* an O vacancy with added 2 H near the interface of amorphous SiO2 on β-Ga2O3(-201), 1.0 Å into the β-Ga2O3 from interface 1: HSE06 (remark: one site in one model; the passivant doesn't stay bonded at the defect; includes a wider rearrangement of the stack; its depth differs with its charge; this method missed its lab check) ε(+4/+2) − E<sub>VBM</sub>(β-Ga<sub>2</sub>O<sub>3</sub>) 2.27 eV
* Sn on Ga's site near the interface of amorphous Al2O3 on β-Ga2O3(-201), 0.5 Å into β-Ga<sub>2</sub>O<sub>3</sub> from interface 1: TASK (remark: one site in one model; one charge is only metastable; the same calculation in HSE06 missed its lab check) ε(+1/0) − E<sub>VBM</sub>(β-Ga<sub>2</sub>O<sub>3</sub>) 4.25 eV